| compound | space group | system | theory | result |
|---|---|---|---|---|
| GeSi2O6 | C2, #5 | +1.5% uniaxial strain along [010], other dimensions held | DFT-PBEsol | theoretical smallest direct gap 4.702 eV |
| In2Ga2Se3Te | P3m1 | -1.6% biaxial strain in the (0001) plane | PET-MAD-S 1.6+D3(BJ) (machine-learned potential) | volume 27.7 Å³/atom |
| CuFe5Se6 | P-3m1, #164 | - | DFT-PBE | magnetic moment 0.39 μB/atom |
| Ag2I3 | R-3c, #167 | at 8 GPa | AM05 | theoretical band gap 0.00 eV |
| calcite CaCO3 | R-3c | at 2 GPa | PBE0@PBE | theoretical band gap 8.04 eV |
| HfTiN2 | P-6m2, #187 | on the lattice of HfZrN2 | DFT-PBE | theoretical band gap 0.00 eV |
| HfP2S6 | Fdd2 | +0.5% biaxial strain in the (001) plane | DFT (r2SCAN) | volume 27.6 Å³/atom |
| RuCuAl2 | Amm2, #38 | -1% biaxial strain in the (001) plane | DFT-PBEsol | density of states within about 0.4 eV of the Fermi level 0.336 states/eV per atom; energy relative to the unstrained cell 1.901 meV/atom; mean in-plane stress, positive in tension -2.190 GPa |